Calculated properties

Task: estimate the MACE-MPA-0 (machine-learned potential) result for Fe3Co2Al3 (#160) (remark: without LO-TO splitting).
Answer: highest phonon wavenumber at q = 0 (without LO–TO splitting) 340 cm-1

Q: What does DFT-PBEsol give for Ni3CuAl2 (#156) ((11-20) biaxial strain, ε = -2.4%)?
A: The DOS within ~0.2 eV of E_F is 0.655 states/eV per atom, the strain energy per atom is 12.69 meV/atom and the average in-plane stress (tensile positive) is -7.178 GPa.

Q: What does r2SCAN+D3(BJ) give for C12F8N4S2 (#12) (at p = 3 GPa)?
A: The volume is 11.1 Å³/atom.

Task: estimate the DFT (LDA) result for BaMoO4 (#141) (remark: doubtful).
Answer: harmonic average of the effective mass of holes over crystal directions 2.724 m0

Q: What does PET-OMat-S (machine-learned potential) give for HfTiTa2Si8 (#3) (+2.25% [001]/[010] shear strain)?
A: The strain energy per atom is 2.148 meV/atom and the stress in shear is 2.051 GPa.

Q: What does SevenNet-l3i5 (machine-learned potential) give for Zr4C2PO (#166) (remark: without LO-TO splitting)?
A: The highest phonon wavenumber at q = 0 (without LO–TO splitting) is 499 cm-1.

Q: What does DFT-PBEsol give for Fe12Si5 (#155)?
A: The DOS within ~0.4 eV of E_F is 0.982 states/eV per atom, the spin polarization near the Fermi level is -30.83 % and the largest single-site spin moment (m_max) is 2.267 Bohr magnetons.

Q: What does revTPSS give for Mg2HfZrIr2Ga2 (#115) (remark: doubtful: it includes the strain energy of another functional's geometry)?
A: The formation enthalpy is -0.50 eV/atom.

Q: What does MS-PBEl give for CaAuGa6 (P4/mmm) (+3% biaxial strain in the (001) plane) (remark: doubtful: the k-mesh, or the interpolation on it, may be too coarse)?
A: The DOS within ~0.2 eV of E_F is 0.307 states/eV per atom.

Q: What does DFT-PBEsol give for MgYRh2Ga2 (#164)?
A: The K_0 is 109 GPa.

Task: estimate the optB86b-vdW result for PbCd2SSe2 (#8) (at the lattice parameters of HgCd2SSe2).
Answer: theoretical smallest direct gap 1.619 eV

Q: What does DFT-PBEsol give for MnCo4Pd4 (#139) (at the lattice parameters of MnCo4Ni4)?
A: The K_0 is 413 GPa.

Q: What does rigid-ion Morse (force field) give for Mg4Zn3O7 (R-3m) (at 4 GPa)?
A: The volume is 9.1 Å³/atom.

Task: estimate the SCAN result for Ti2Pd3NiGe3 (Amm2) (-2.25% biaxial strain in the (001) plane).
Answer: DOS within ~0.2 eV of E_F 0.849 states/eV per atom

Q: What does DFT-r2SCAN give for La3RuPb (Pm-3m)?
A: The DOS within ~0.2 eV of E_F is 0.524 states/eV per atom, the Hill shear modulus is 26.94 GPa, the Hill-averaged Young's modulus is 69.35 GPa, the C11 is 92.26 GPa, the C12 is 35.31 GPa and the C44 is 25.97 GPa.

Task: estimate the vdW-DF result for Co2Pd2Ni3 (C2/m).
Answer: DOS within ~0.2 eV of E_F 1.028 states/eV per atom, spin polarization near the Fermi level -75.51 % and largest single-site spin moment (m_max) 1.808 Bohr magnetons